La4SbAsSe2 (space group P2/m, No. 10) was studied in r²SCAN+rVV10 (remark: metallic, and in good metals electrons carry most of the heat), where its bulk over shear modulus equals 1.79, its longitudinal sound speed equals 4.38 km/s, its transverse sound speed equals 2.48 km/s, its mean sound speed equals 2.76 km/s, its Debye temperature equals 264 K and its minimum lattice thermal conductivity equals 0.54 W/(m K).
PdCu2Au2 (space group Cmc21) was studied in DFT-r2SCAN, where its electrons per atom (filled shells, Pd 4d) equals 9.5, its band centre from the Fermi level (filled shells, Pd 4d) equals -2.39 eV, its electrons per atom (filled shells, Cu 3d) equals 9.8, its band centre from the Fermi level (filled shells, Cu 3d) equals -2.29 eV, its electrons per atom (filled shells, Au 5d) equals 9.7 and its band centre from the Fermi level (filled shells, Au 5d) equals -4.54 eV.
Within r²SCAN+U, strontium cobalt tantalum oxide (SrCoTaO5) (space group C2/c, No. 15) is found to have a formation energy of -2.7 eV per atom.
Within DFT-r2SCAN, intermetallic BaCaPt2 (space group P-6m2, No. 187) is found to have a formation energy of -0.9 eV per atom.
Within DFT-r2SCAN, Sc4SiSe2S (space group P2/m) is found to have a mean interband ε2 from 800 to 2500 nm of 8.2.
Within DFT-r2SCAN, intermetallic Sr12Au6In (space group Im-3, No. 204) (remark: metallic, and in good metals electrons carry most of the heat) is found to have a bulk over shear modulus of 2.74, a longitudinal sound speed of 2.38 km/s, a transverse sound speed of 1.18 km/s, a mean sound speed of 1.32 km/s, a Debye temperature of 119 K and a minimum lattice thermal conductivity of 0.24 W/(m K).
Within r²SCAN+rVV10, potassium chromium plutonium sulfide (K3CrPu3S8) (space group R-3m, No. 166) is found to have a plasma frequency of 0.31 eV, a rms Fermi velocity of 0.42 ×10⁵ m/s, a resistivity times mean free path of 308 ×10⁻¹⁶ Ω m², a lowest plasma frequency of 0.03 eV, a highest plasma frequency of 0.38 eV and a resistivity times mean free path along best axis of 211 ×10⁻¹⁶ Ω m².
Within DFT-r2SCAN, yttrium cobalt silicide (YCo3Si2) (space group Imma, No. 74) is found to have an elastic constant (C44) of 134 GPa, an elastic constant (C55) of 115 GPa and an elastic constant (C66) of 115 GPa.
strontium manganese palladium oxide (Sr2MnPdO6) (space group R-3, No. 148) was studied in r²SCAN+U, where its net magnetic moment equals 0.3 μB per atom.
Within DFT-r2SCAN, intermetallic SrPtGa (space group Pnma, No. 62) is found to have a field gradient Vzz (Sr) of 2.84 ×10²¹ V/m², a field gradient's asymmetry (Sr) of 0.15, a quadrupole coupling size (Sr) of 21.0 MHz, a highest NQR line (Sr) of 3.49 MHz, a field gradient Vzz (Ga) of 2.16 ×10²¹ V/m² and a field gradient's asymmetry (Ga) of 0.56.
LaNi9Si2 (space group I41/amd) was studied in DFT-r2SCAN, where its interband ε2 (3 eV) equals 11 and its interband ε2 (5 eV) equals 6.5.
Within DFT-r2SCAN, magnesium manganese indium sulfide (MgMnInS4) (space group Imma, No. 74) is found to have a formation energy of -1.0 eV per atom.
aluminum chromium tungsten oxide (AlCrW2O8) (space group P2/c, No. 13) was studied in r²SCAN+U, where its electrons per atom (filled shells, Al 3p) equals 0.6, its band centre from the valence band top (filled shells, Al 3p) equals -6.11 eV, its electrons per atom (filled shells, Cr 3d) equals 4.1, its band centre from the valence band top (filled shells, Cr 3d) equals -3.04 eV, its electrons per atom (filled shells, W 5d) equals 3.2 and its band centre from the valence band top (filled shells, W 5d) equals -5.06 eV.
Within r²SCAN+U, NaMgMnCl6 (space group C2/c) is found to have an electron density of states mass of 11 m_e, an effective density of conduction states at 300 K of 8.6e+20 per cm³, a distance to the next conduction band of its spin of 0.00 eV, a distance to the conduction bottom of the other spin of 2.65 eV, a hole mass of 11 m_e and a hole density of states mass of 6.3 m_e.
Within DFT-r2SCAN, intermetallic Y3CuGa2 (space group Pnma, No. 62) is found to have a mean Bader charge (Y) of 1.51 e, a mean Bader charge (Cu) of -1.05 e and a mean Bader charge (Ga) of -1.74 e.
zinc indium antimonide (ZnInSb2) (space group I-42d, No. 122) was studied in r²SCAN+rVV10, where its quadrupole coupling size (In) equals 4.29 MHz, its highest NQR line (In) equals 0.715 MHz, its field gradient Vzz (Sb) equals -6.79 ×10²¹ V/m², its field gradient's asymmetry (Sb) equals 0.65, its quadrupole coupling size (Sb) equals 89.1 MHz and its highest NQR line (Sb) equals 25.0 MHz.
Within DFT-r2SCAN, intermetallic BaNi2In2 (space group C2/m, No. 12) is found to have a states at the Fermi level of 0.61 per eV per atom.
Within DFT-r2SCAN, Sr3UO2(TeO3)4 (space group C2/c, No. 15) is found to have an elastic constant (C46) of -3.0 GPa.
Within DFT-r2SCAN, cobalt indium sulfide (Co3In2S2) (space group R-3m, No. 166) is found to have a permittivity at 633 nm (ε1) of 3.7 and a permittivity at 633 nm (ε2) of 17.
Within DFT-r2SCAN, lanthanum platinum antimonide (LaPt2Sb) (space group Pnma, No. 62) is found to have a formation energy of -1.0 eV per atom.
NH4Li(H2PO4)2 (space group P2_1/c, No. 14) was studied in r²SCAN+rVV10, where its energy above hull equals 0.0 meV/atom, its cohesive energy equals 4.32 eV/atom and its density equals 2.06 g/cm³.
Within r²SCAN+rVV10, Th2H2TeSe2 (space group R-3m, No. 166) is found to have a distance to the next valence band of 0.02 eV.
Sc2RuSi2 (space group P4/mbm) was studied in DFT-r2SCAN, where its mean interband ε2 from 800 to 2500 nm equals 21.
rubidium vanadium sulfide (Rb4VS4) (space group P4_2/nmc, No. 137) was studied in r²SCAN+rVV10, where its volume equals 32 Å³ per atom.